{"formula": "Y₆As₃PSe₂", "sg": "No. 12", "case": "(100)-oriented surface, Y₂AsSe termination above Y₂AsP", "xc": "r2SCAN meta-GGA", "workfunction [eV]": 2.99}
{"formula": "Tl3PS4", "sg": "Pnma", "case": "(001) surface, ending in Tl over S, 2 S (out of PS2), P (out of PS2) and 2 Tl", "xc": "r²SCAN+rVV10", "calculated electronic band gap of the surface [eV]": 2.20}
{"formula": "open-framework Si (Si24)", "case": "(010)-oriented surface, Si termination above Si, from the bulk band edges", "measured": "Si (Fd-3m): ionisation energy = 5.17 eV", "xc": "HSE06 hybrid DFT", "ionization potential (IP) [eV]": 4.92}
{"formula": "SrMg4Sn2", "sg": "P42/mnm", "case": "dilute Si solute", "xc": "r2SCAN meta-GGA", "remark": "it replaces Sn", "enthalpy of dissolution per solute atom at saturation [eV]": 0.35, "ΔV [Å³ per solute atom]": -13.2}